Computed values

crystal, space group, functional, remark, mixing enthalpy with respect to Fm-3m ScS and Fm-3m YS [meV atom⁻¹]
YSc3S4, Pm-3m, HSE06 hybrid DFT, doubtful: it includes the strain energy of another functional's geometry, 33.09